Task: estimate the hybrid DFT (HSE06) result for N on Se's site in γ-InSe (R3m) (site 3a at 0 0 0.28).
Answer: luminescence band width at 300 K for capture of an electron by the defect with charge 0 0.24 eV

Task: estimate the r2SCAN+rVV10 result for RhVSe4 (#8).
Answer: repeat distance per layer in the bulk 5.97 angstrom and closest atomic contact between neighboring layers 3.54 angstrom

Q: What does hybrid DFT (HSE06) give for La on Hf's site next to La on Hf's site in HfSiO4 (I41/amd)?
A: The pair binding energy (> 0 is attractive) for (La_Hf-La_Hf)^• from La_Hf^× + La_Hf^• is -0.03 eV, the pair binding energy (> 0 is attractive) for (La_Hf-La_Hf)^× from La_Hf^× + La_Hf^× is 0.00 eV, the pair binding energy (> 0 is attractive) for (La_Hf-La_Hf)′ from La_Hf′ + La_Hf^× is 0.03 eV and the pair binding energy (> 0 is attractive) for (La_Hf-La_Hf)′′ from La_Hf′ + La_Hf′ is -0.27 eV.

Q: What does DFT (r2SCAN) give for the YFe4Ge2 (100) surface (#136) (Ge-terminated, with Fe beneath)?
A: The Δz of surface Ge (positive away from the slab center) is 0.02 angstrom.

Q: What does DFT (r2SCAN) give for a neutral Ti vacancy defect (Vac_Ti) in orthorhombic La2TiO5 (Ti-rich)?
A: The defect formation energy is 13.47 eV.

Task: estimate the DD-RSH-CAM result for a F atom occupying an O lattice site (F_O) in beta-lithium phosphate (site 2a at 0 0.82 0.83).
Answer: (+/-) defect level above the top of the valence band 7.25 eV and (+/-) defect level below the bottom of the conduction band 3.68 eV

Q: What does DFT (r2SCAN) give for the (010) surface plane of Rb3PO4 (rubidium phosphate) (#62) (Rb-terminated, with O beneath, from the bulk band edges)?
A: The E_vac − E_VBM is 3.68 eV.

Task: estimate the DFT (r2SCAN) result for a dilute Al solute in C14 Laves phase TiFe2 (P63/mmc) (remark: it replaces Fe).
Answer: solution energy E_sol at solute saturation 0.10 eV and volume change of the host lattice 1.4 Å³ per solute atom

Q: What does DFT (r2SCAN) give for the GdTl3 (110) surface (#221) (terminated by a half-occupied layer of Tl, with GdTl beneath)?
A: The azimuthally averaged tensile surface stress is 1.0 N/m.

Task: estimate the r2SCAN with HSE06 band edges result for an O antisite on the Cl site (O_Cl) in ErMoO4Cl (#12).
Answer: unpaired electron count at charge +1 0.00, unpaired electron count at charge 0 1 and unpaired electron count at charge -1 0.00

Q: What does DFT (r2SCAN) give for the (10-10) surface of Sc4C (P-3m1) (ending in 2 Sc over C)?
A: The surface energy σ is 1.49 J m-2.

Task: estimate the DFT (r2SCAN) result for the BaGe2F6 (110) surface (#15) (F-terminated, with Ba beneath).
Answer: azimuthally averaged tensile surface stress 0.1 N/m

Q: What does r2SCAN with HSE06 band edges give for the F self-interstitial (F_i) in LiSbF6 (lithium hexafluoroantimonate) (#148)?
A: The (+/0) defect level above the top of the valence band is 1.78 eV, the (+/0) defect level below the bottom of the conduction band is 5.99 eV, the (0/-) defect level above the top of the valence band is 3.57 eV and the (0/-) defect level below the bottom of the conduction band is 4.19 eV.

Task: estimate the DFT (r2SCAN) result for the dilute limit of Mo doping in famatinite-type Cu3AsSe4 (remark: it replaces As).
Answer: solution energy E_sol at solute saturation 1.14 eV, volume change of the host lattice -1.1 Å³ per solute atom and magnetic moment of the solute atom 0.6 Bohr magnetons

Task: estimate the DFT (r2SCAN) result for the Zn3Se2S (13-3) surface (#9) (Zn3Se2S-terminated, with Zn3Se2S beneath, from the bulk band edges).
Answer: electron affinity χ 3.95 eV

Task: estimate the r2SCAN with HSE06 band edges result for Sc on Mg's site in antifluorite Mg2Ge (Fm-3m) (in the growth that favours it most).
Answer: E_form at the VBM (q = +1) 0.03 eV and E_form at the VBM (q = 0) 0.53 eV

Q: What does DFT (r2SCAN) give for Sc4C5 (#55)?
A: The shortest C–C distance is 1.33 angstrom and the nearest-neighbour Sc–C distance is 2.21 angstrom.

Task: estimate the DFT (r2SCAN) result for a self-trapped hole in MgTa2O6 (P42/mnm).
Answer: polaron stabilization energy 0.43 eV, level position above the VBM 1.83 eV, distortion energy E_dist 1.40 eV and migration barrier 0.21 eV

Task: estimate the DFT (r2SCAN) result for the (110) surface of MnFe3Al2 (Cmmm) (ending in half a plane of Fe over Al, Fe and Mn).
Answer: Δz of surface Fe (positive away from the slab center) -0.21 angstrom

Q: What does r2SCAN with HSE06 band edges give for Li on Mg's site in Mg2B2O5 (P-1) (site 2i at 0.27 0.63 0.9, in the growth that favours it most) (remark: further charges may be stable)?
A: The E_form at the VBM (q = 0) is 1.48 eV and the E_form at the VBM (q = -1) is 3.38 eV.

Q: What does hybrid DFT (HSE06) give for Sn on Si's site next to interstitial Cu in diamond cubic Si (Fd-3m)?
A: The pair binding energy (> 0 is attractive) for (Sn_Si-Cu_i)^• from Sn_Si^× + Cu_i^• is 0.06 eV and the pair binding energy (> 0 is attractive) for (Sn_Si-Cu_i)^× from Sn_Si^× + Cu_i^× is 0.03 eV.

Task: estimate the r2SCAN+rVV10 result for the Cs2TlBr5 (100) surface (#62) (Cs-terminated, with 3 Br beneath).
Answer: Δz of surface Cs (positive away from the slab center) 0.00 angstrom

Task: estimate the r2SCAN with HSE06 band edges result for an O atom occupying an As lattice site (O_As) in FeSi4As4 (#1) (site 1a at 0.76 0.66 0.57).
Answer: emission FWHM at 300 K for hole capture in charge state 0 0.23 eV

Task: estimate the r2SCAN with HSE06 band edges result for interstitial N in Sr2VN3 (C2/c) (remark: further charges may be stable).
Answer: ZPL energy for electron capture by the +1 charge state 1.63 eV, lattice reorganization energy λ (e⁻ capture, initial q = +1) 0.55 eV, mean phonon energy ħω for electron capture at q = +1 96 meV, classical nonradiative multiphonon (NMP) barrier for electron capture in charge state +1 0.53 eV, luminescence band maximum for radiative capture of an electron by the defect with charge +1 1.08 eV and luminescence band width at 300 K for capture of an electron by the defect with charge +1 0.55 eV

Q: What does r2SCAN with HSE06 band edges give for a N atom occupying an O lattice site (N_O) in monoclinic bismuth titanate (site 2a at 0.36 0.48 1.0)?
A: The (3+/2+) defect level above the top of the valence band is 0.89 eV and the (3+/2+) defect level below the bottom of the conduction band is 2.94 eV.

Task: estimate the DFT (r2SCAN) result for the CeRu2Si2 (001) surface (#139) (terminated by a half-occupied layer of Ce, with Si beneath).
Answer: surface energy σ 1.50 J m-2

Task: estimate the DFT (r2SCAN) result for the Y3Ag2Au (100) surface (#123) (terminated by a half-occupied layer of Y, with Ag2Au beneath).
Answer: workfunction 3.16 eV

Q: What does DFT (r2SCAN) give for a chemically disordered alloy of SrY0.75Gd1.25O4 (#62)?
A: The enthalpy of mixing is 1.1 meV per atom, the regular solution parameter Ω is 0.016 eV per shared site, the net spin magnetic moment per atom is 0.00 μB per atom, the density is 6.59 g/cm3 and the excess volume relative to Vegard's law is 0.0 %.

Q: What does DFT (r2SCAN) give for the rutile zinc fluoride (101) surface (F-terminated, with Zn beneath)?
A: The surface energy σ is 0.69 J m-2.

Q: What does hybrid DFT (HSE06) give for the Cd2Si(P2O7)2 (100) surface (#15) (Cd-terminated, with O beneath, from the bulk band edges)?
A: The electron affinity χ is 2.12 eV.

Task: estimate the DFT (r2SCAN) result for an Al atom occupying a Si lattice site adjacent to a Mg atom occupying a Si lattice site (Al_Si–Mg_Si) in 4H-silicon carbide.
Answer: pair binding energy (> 0 is attractive) for (Al_Si-Mg_Si)^× from Al_Si′ + Mg_Si^• 0.35 eV, pair binding energy (> 0 is attractive) for (Al_Si-Mg_Si)′ from Al_Si′ + Mg_Si^× 0.01 eV, pair binding energy (> 0 is attractive) for (Al_Si-Mg_Si)′′ from Al_Si′ + Mg_Si′ -0.32 eV and pair binding energy (> 0 is attractive) for (Al_Si-Mg_Si)′′′ from Al_Si′ + Mg_Si′′ -0.94 eV

Task: estimate the DFT (r2SCAN) result for a Ga atom occupying a Sn lattice site adjacent to an O vacancy defect (Ga_Sn–Vac_O) in romarchite (tin monoxide).
Answer: metastable (+/0) defect level above the top of the valence band 0.34 eV and metastable (0/-) defect level above the top of the valence band 0.29 eV